Calculated properties

- amorphous GaZnO_x (Ga/Zn = 5/1), Ga atom (bonded to 4 O; 3.61 Å from the defect) at interstitial H (charge -1; as a hydroxyl; nearest metals Zn at 2.5 Å, Ga at 2.5 Å, Ga at 2.5 Å, Ga at 2.6 Å and Ga at 2.8 Å): r2SCAN meta-GGA (remark: not checked against measurements; a learned potential made the glass; metals trap two of the electrons; includes a lasting rearrangement of the glass; without the cell's charged background, about 0.2 eV higher per unit of positive charge; with the core hole its sign may differ) initial-state Ga 1s binding-energy shift (relative to its element's mean in the defect-free film) -0.16 eV, initial-state Ga 1s binding-energy shift (relative to the same atom without the defect) -0.01 eV
- amorphous InGaO_x (In/Ga = 1/5), Ga atom (neighbours O at 1.86, 1.86 and 1.87 Å; H at 1.55 Å; nearest metal Ga at 3.23 Å; 1.55 Å from the defect) at an O vacancy holding one H (charge +1; as H on metal; the missing O was bonded to 1 In and 2 Ga; nearest metals Ga at 1.7 Å, In at 2.2 Å, Ga at 2.8 Å, Ga at 3.0 Å and Ga at 3.3 Å): r2SCAN meta-GGA (remark: not checked against measurements; a learned potential made the glass; includes a lasting rearrangement of the glass; without the cell's charged background, about 0.2 eV higher per unit of positive charge; with the core hole its sign may differ) initial-state Ga 1s binding-energy shift (relative to its element's mean in the defect-free film) -0.35 eV, initial-state Ga 1s binding-energy shift (relative to the same atom without the defect) -0.12 eV
- amorphous indium gallium zinc oxide with an atomic ratio of In:Ga:Zn = 1:4:1, Ga atom (bonded to 5 O; 3.66 Å from the defect) at interstitial H (charge +1; as a hydroxyl; nearest metals Zn at 2.4 Å, In at 2.7 Å, In at 2.8 Å, Zn at 2.9 Å and Ga at 3.2 Å): r2SCAN meta-GGA (remark: not checked against measurements; a learned potential made the glass; without the cell's charged background, about 0.2 eV higher per unit of positive charge; with the core hole its sign may differ) initial-state Ga 1s binding-energy shift (relative to its element's mean in the defect-free film) -0.63 eV, initial-state Ga 1s binding-energy shift (relative to the same atom without the defect) 0.06 eV
- amorphous GaZnO_x (Ga/Zn = 2/1), Ga atom (bonded to 6 O; 3.63 Å from the defect) at an O vacancy (charge 0; the missing O was bonded to 2 Ga and 2 Zn; nearest metals Ga at 1.6 Å, Ga at 1.8 Å, Zn at 2.5 Å, Zn at 2.6 Å and Zn at 2.8 Å): r2SCAN meta-GGA (remark: not checked against measurements; a learned potential made the glass; with the core hole its sign may differ) initial-state Ga 1s binding-energy shift (relative to its element's mean in the defect-free film) -0.51 eV, initial-state Ga 1s binding-energy shift (relative to the same atom without the defect) -0.06 eV
- amorphous GaZnO_x (Ga/Zn = 1/1), Ga atom (bonded to 4 O; 3.39 Å from the defect) at an O vacancy (charge 0; the missing O was bonded to 2 Ga and 1 Zn; nearest metals Zn at 1.4 Å, Ga at 1.7 Å, Ga at 3.0 Å, Ga at 3.1 Å and Ga at 3.4 Å): r2SCAN meta-GGA (remark: not checked against measurements; a learned potential made the glass; with the core hole its sign may differ) initial-state Ga 1s binding-energy shift (relative to its element's mean in the defect-free film) -0.33 eV, initial-state Ga 1s binding-energy shift (relative to the same atom without the defect) 0.08 eV
- amorphous-phase Ga2O3, Ga atom (bonded to 4 O; 2.94 Å from the defect) at an O vacancy holding two H (charge +2; as one H on metal and a hydroxyl; the missing O was bonded to 3 Ga; nearest metals Ga at 1.8 Å, Ga at 1.9 Å, Ga at 2.3 Å, Ga at 3.0 Å and Ga at 3.7 Å): r2SCAN meta-GGA (remark: not checked against measurements; a learned potential made the glass; without the cell's charged background, about 0.2 eV higher per unit of positive charge; with the core hole its sign may differ) initial-state Ga 1s binding-energy shift (relative to its element's mean in the defect-free film) 0.41 eV, initial-state Ga 1s binding-energy shift (relative to the same atom without the defect) 0.49 eV